First-principles data

According to RPBE, P diffusion along the Σ3 (112)[1-10] symmetric tilt grain boundary in bcc Mo (remark: the same calculation in r2SCAN missed its lab check) has a diffusion activation energy along [1-10], including any defect formation of 2.95 eV, a diffusion activation energy along [11-1], including any defect formation of 3.18 eV, a change in diffusion activation energy from bulk to boundary (direction of lowest activation energy) of -0.66 eV and a lowest grain-boundary diffusion activation energy relative to bulk, including the segregation energy of -1.10 eV.

At the RPBE level, Ga grain-boundary diffusion in fcc Cu along the Σ5 (310)[001] symmetric tilt boundary (remark: the same calculation in r2SCAN missed its lab check) shows a diffusion activation energy along [001], including any defect formation of 0.68 eV, a diffusion activation energy along [1-30], including any defect formation of 0.88 eV, a change in diffusion activation energy from bulk to boundary (direction of lowest activation energy) of -0.94 eV and a lowest grain-boundary diffusion activation energy relative to bulk, including the segregation energy of -1.11 eV.

According to RPBE, grain-boundary diffusion of Al along the (11-24)[1-100] symmetric tilt boundary of hcp Ru (remark: the same calculation in r2SCAN missed its lab check) has a diffusion activation energy along [1-100], including any defect formation of 2.58 eV, a diffusion activation energy along [22-4-3], including any defect formation of 2.24 eV, a change in diffusion activation energy from bulk to boundary (direction of lowest activation energy) of -2.19 eV and a lowest grain-boundary diffusion activation energy relative to bulk, including the segregation energy of -2.69 eV.